In experiments on unstrained SiO2 (tridymite, Cc), the refractive index is 1.47 (at 589 nm, average over directions). In experiments on unstrained SiO2 (α-quartz, P3121), the exciton binding energy is 0.6 eV (single crystal, approximate, absorption edge minus first exciton peak). Calculations on silicon(IV) oxide [Cc, monoclinic] ([010], [001] shear strain component = +3%) with HSE06+BSE yield a binding energy of the lowest Q = 0 exciton of 1.372 eV and a refractive index at 589 nm including excitonic effects of 1.535.

Calculations on Ni4CuSn2Sb [I4/mmm] with HSE06 yield a calculated band gap Eg of 0.0 eV.

Calculations on C₁₂H₄Cl₄S₄ [P2₁/c, monoclinic] (at a pressure of 1 GPa) with rVV10 (remark: doubtful) yield a hole conductivity effective mass (directional harmonic mean) of 5.024 m0.

Calculations on ordered RuMoSi₁.₅Ge₀.₅ [P4mm, tetragonal] with PET-OMat-S (machine-learned potential) yield a lowest zone-center optical phonon frequency (negative if imaginary) of 58.10 cm^-1.

Calculations on alpha-PbO2-type magnesium dihydride with r2SCAN yield a hole conductivity effective mass (directional harmonic mean) of 1.167 m0, a Voigt–Reuss–Hill shear modulus of 37.04 GPa, a Young's modulus E in the Hill approximation of 89.76 GPa, a Poisson's ratio (Voigt–Reuss–Hill average) of 0.212, a longitudinal acoustic velocity (polycrystalline average) of 8.254 km/s and a transverse wave speed cT in a polycrystalline solid of 4.992 km/s.

Calculations on TiAg6Al5 [Cmmm] (+0.5% biaxial strain in the (001) plane) with EAM (force field) yield a total energy per atom referenced to zero strain of 0.222 meV per atom and an average in-plane stress (tensile positive) of 0.418 GPa.

Calculations on Hf5Mn4Cu [P4/mmm] (+2.4% uniaxial strain along [110]) with MACE-MPA-0 (machine-learned potential) yield an average volume per atom of 16 Å³/atom.

Calculations on NaBrF2 [R-3m] (at 5 GPa) with r2SCAN yield a hole conductivity effective mass (directional harmonic mean) of 1.010 m0.